Computed values

Crystal, Symmetry, Case, Method, Surface energy [J m-2]
YPt3B, P4mm, "(100) surface, ending in half a plane of YPt over Pt2B", r²SCAN, 1.96
CaPdTeO₆, P3̄1c, "(101̄0) face, outermost layer Pd (out of PdTe), subsurface a half-occupied layer of O, a half-occupied layer of O, Te (out of PdTe) and Ca₂O₄", r²SCAN, 1.52
CaGa₂O₄, P2₁/c, "(1 0 0) face, outermost layer O, subsurface Ca", r²SCAN, 1.00
pyrite-type MgO₂, -, "(1 0 0) face, outermost layer O, subsurface Mg", r²SCAN, 1.04
CaCoSi₂O₆ pyroxene, -, "(0 1 0) face, outermost layer a half-occupied layer of O, subsurface Ca", r²SCAN+U, 1.01
PtZn2Ga, P63/mmc, "(10-10) surface, ending in half a plane of Ga over PtZn2", r²SCAN, 1.16
CuSeO₄, P2₁/m, "(1 2 0) face, outermost layer O, subsurface O", r²SCAN, 0.43
BaHfV₂O₈, P3̄m1, "(0001) face, outermost layer a half-occupied layer of Ba, subsurface O", r²SCAN, 0.54
GdRh3B2, P6/mmm, "(0001) surface, ending in half a plane of Rh over GdB2", r²SCAN, 2.10
LaAgAs2, Pbcm, "(100) surface, ending in LaAs over Ag", r²SCAN, 0.85
ZrNb₃C₄, R3̄m, "(011̄2) face, outermost layer a half-occupied layer of C, subsurface a half-occupied layer of Nb, a half-occupied layer of C and ZrNb", r²SCAN, 2.74
CsVO2(SeO3), P21, "(100) surface, ending in Cs over O, O, half a plane of O, V and Se", r²SCAN, 0.33
SrMgPdSn₂, P4/nmm, "(1 0 1) face, outermost layer Sr, subsurface MgSn", r²SCAN, 0.81
AlSiSe3, P-31m, "(10-12) surface, ending in half a plane of Se over half a plane of Se, AlSi, half a plane of Se and 2 Se", r²SCAN+rVV10, 0.35
Sc₃Se₄, C2/m, "(0 0 1) face, outermost layer Se, subsurface Sc", r²SCAN, 0.45
Sr₅Ge₃, I4/mcm, "(1 0 1) face, outermost layer a half-occupied layer of Sr, subsurface Sr and Ge", r²SCAN, 0.70